Calculated properties

Task: estimate the r2SCAN meta-GGA result for BaSc6Zr3C6 [C2/m] (remark: the magnetic order is undecided).
Answer: magnetic moment 0.10 μB per atom

Q: What does r2SCAN meta-GGA give for ZrSc$_{4}$N$_{4}$ [I4/m]?
A: The magnetic moment is 0.00 μB per atom.

Q: What does r2SCAN+rVV10 give for BeAl2O4 [Pnma]?
A: The magnetic moment is 0.00 μB per atom.

Q: What does r2SCAN+rVV10 give for BiGe$_{4}$Te$_{5}$ [Immm]?
A: The magnetic moment is 0.00 μB per atom.

Task: estimate the r2SCAN meta-GGA result for Mg$_{4}$B$_{6}$O$_{13}$ [I-43m].
Answer: magnetic moment 0.00 μB per atom

Task: estimate the r2SCAN+rVV10 result for MnTa3N4 [Cmcm].
Answer: magnetic moment 0.00 μB per atom

Task: estimate the r2SCAN meta-GGA result for W$_{3}$Ga$_{2}$Li$_{2}$TeO$_{16}$ [P2].
Answer: magnetic moment 0.00 μB per atom

Task: estimate the r2SCAN meta-GGA result for Na$_{2}$N$_{2}$O$_{5}$ [C2].
Answer: magnetic moment 0.00 μB per atom